[revPBE] wurtzite SiC, +2.4% uniaxial strain along [0001]: strain-induced change in total energy = 9.404 meV/atom, uniaxial stress (+ tensile, − compressive) = 11.65 GPa